F (Cmce) (at 3 GPa) was studied in PBEsol+D3(BJ), where its frequency of the lowest Γ-point optical mode (negative values denote imaginary frequencies) equals 95.82 cm⁻¹.